| compound | case | theory | remark | minimum bond distance r_min(Si–N) [angstrom] | Si-N bond length (max) [angstrom] | Si–C bond length to the adsorbate [angstrom] |
|---|---|---|---|---|---|---|
| bare (10-10)-oriented β-Si3N4 surface | surface Si atom (bonded to 3 N, and to C of the adsorbate; 0.5 Å above the adsorbate-free surface's top heavy atom; one of 2 alike) beside reacted InMe3 (split into CH3In (on N) and 2 × CH3 (on Si)), areal coverage of 0.76 per square nanometer | r2SCAN+rVV10 | other products may be lower | 1.72 | 1.76 | 1.85 |